DFT results

formula	symmetry	case	method	result
Al6PAs5	P-4m2	-	r2SCAN+rVV10	mean electron mass 0.31 m_e
Mg4STe3	Cm	ε_biax = +2% in the (001) plane, all other strains zero	DFT (LDA)	energy relative to the unstrained cell 6.816 meV/atom; mean in-plane stress, positive in tension 1.749 GPa
IrNiSi4	R-3m	-	PBEsol+DMFT	largest lasting moment of a d shell in the paramagnet 0.000 μB; largest instantaneous moment of a d shell 0.980 μB; mass enhancement of the quasiparticles 1.021
LiMgBN2	I-4m2	-	DFT-PBEsol	mean electronic relative permittivity 3.180; long-wavelength refractive index (mean over directions) 1.783; birefringence (extraordinary less ordinary index) 0.253